Simulation summary

* AlAs in Pa-3: DFT-r2SCAN calculated electronic band gap 0.8 eV [experimental value: AlAs (F-43m): band gap 2.16 eV (approximate)]
* rhombohedral AlBiO₃ in R3c: DFT-PBEsol ΔH_f -2.2 eV atom⁻¹
* GaIn₄As₂Sb₃ in R3m, (112̄0) facet, 6.7 Å film: DFT-PBEsol nearest-neighbor distance averaged over all atoms 2.677 Å, film thickness (nucleus to nucleus) 5.232 Å, min. internuclear distance 2.616 Å
* InAg in P6̄m2, (112̄0) facet, 4.9 Å film: DFT-r2SCAN calculated electronic band gap 0.0 eV
* B1 scandium phosphide, (0 0 1) facet, 10.6 Å film: DFT (LDA) (remark: doubtful: it includes the strain energy of another functional's geometry) surface energy γ 1.0 J m-2
* BiSbSeTe₂ in P1̄, point defect V_Sb (q = 0), 30-atom cell: DFT-HSE06 (remark: doubtful) net spin magnetization integrated over the cell 1 μ_B
* BN (boron nitride) in Fmm2: HSE06@PBE calculated electronic band gap 4.6 eV [experimental value: BN (hexagonal, P63/mmc): band gap 5.8 eV (298 K)]
* ThCr2Si2-type Pd₂LaAs₂, point defect V_Pd (q = 0), 25-atom cell, from the pure elements: DFT-PBEsol (remark: doubtful: it includes the strain energy of another functional's geometry) formation energy E_f 0.7 eV